Computed values

Task: estimate the LDA result for Sn3S5Se [P31m].
Answer: heat of formation -0.47 eV per atom

Task: estimate the r²SCAN result for FeCoNi2 [#6].
Answer: heat of formation -0.05 eV per atom

Q: What does r²SCAN give for Zr4RuPt3Ge4 [Pm]?
A: The heat of formation is -1.00 eV per atom.

Task: estimate the mBEEF result for Sc5Pt4Zn [P4/mmm] (remark: doubtful: it includes the strain energy of another functional's geometry).
Answer: heat of formation -1.17 eV per atom

Task: estimate the vdW-DF-cx result for RuPd3Si2Ge2 [#6].
Answer: heat of formation -0.44 eV per atom

Task: estimate the BEEF-vdW result for Zr4GaPN2 [#187] (remark: doubtful: it includes the strain energy of another functional's geometry).
Answer: heat of formation -1.29 eV per atom

Q: What does r²SCAN give for Cs2CaCl2I2 [#139]?
A: The heat of formation is -2.29 eV per atom.

Task: estimate the r²SCAN result for Rb4NiO4 [#12].
Answer: heat of formation -1.20 eV per atom

Task: estimate the r²SCAN result for PdAuAgIn [#119].
Answer: heat of formation -0.29 eV per atom

Q: What does GGA-PBEsol give for Hf4Zr2S3 [#2]?
A: The heat of formation is -1.13 eV per atom.

Q: What does MACE-MPA-0 (machine-learned potential) give for Ca2CdAsBi [#36]?
A: The heat of formation is -0.79 eV per atom.

Q: What does SevenNet-0 (machine-learned potential) give for Rh3Co5 [P2/m]?
A: The heat of formation is 0.06 eV per atom.

Q: What does optB88-vdW give for RuIr2Cu2Al4 [I-4m2] (remark: doubtful: it includes the strain energy of another functional's geometry)?
A: The heat of formation is -0.06 eV per atom.

Task: estimate the r2SCAN+rVV10 result for an atomically thin sheet of Mg2Al2S3Te2 [#164] (1 layer) (remark: doubtful: it includes the strain energy of another functional's geometry).
Answer: heat of formation -1.17 eV per atom

Q: What does GGA-PBEsol give for Cs2NaScH6 [#225]?
A: The heat of formation is -0.31 eV per atom.

Task: estimate the PET-OMat-S (machine-learned potential) result for YLuAu6 [#25].
Answer: heat of formation -0.74 eV per atom

Task: estimate the r²SCAN result for Na3CrO4 [#121].
Answer: heat of formation -1.97 eV per atom

Task: estimate the GGA-PBEsol result for Ba6Mo3WO18 [R3].
Answer: heat of formation -2.67 eV per atom

Task: estimate the rev-vdW-DF2 result for RhSb3Se6S2 [#12].
Answer: heat of formation -0.26 eV per atom

Task: estimate the r2SCAN+rVV10 result for Hf4FeSi [#124].
Answer: heat of formation -0.34 eV per atom

Q: What does MACE-MPA-0 (machine-learned potential) give for BaSn3O4 [#190]?
A: The heat of formation is -1.82 eV per atom.

Task: estimate the GGA-PBEsol result for IrNi3B2 [C2/m].
Answer: heat of formation -0.23 eV per atom

Task: estimate the LDA result for TeS [C2] (remark: doubtful: it relaxed to a cell whose proportions differ from the given one's by over 8%).
Answer: heat of formation 0.01 eV per atom

Task: estimate the GGA-PBEsol result for Y2Co2IrRh [#12] (remark: not the ground state).
Answer: heat of formation -0.51 eV per atom

Task: estimate the rVV10 result for TiMoReS6 [#8].
Answer: heat of formation -0.98 eV per atom

Task: estimate the PET-OMat-S (machine-learned potential) result for BaNiGe2 [#166].
Answer: heat of formation -0.47 eV per atom

Q: What does r²SCAN give for Sc3GaAl2P6 [#21]?
A: The heat of formation is -0.84 eV per atom.

Q: What does PET-MAD-S 1.6 (machine-learned potential) give for YPo [Fm-3m]?
A: The heat of formation is -1.08 eV per atom.

Task: estimate the r²SCAN result for BaSrZnAl [R3m].
Answer: heat of formation -0.21 eV per atom

Q: What does vdW-DF-cx give for MgLaAu4Zn2 [R-3m] (remark: doubtful: it includes the strain energy of another functional's geometry)?
A: The heat of formation is -0.52 eV per atom.

Q: What does GGA-PBEsol give for YAl3N4 [#221]?
A: The heat of formation is -1.05 eV per atom.

Task: estimate the vdW-DF2 result for Mg3SiS [#74].
Answer: heat of formation -0.59 eV per atom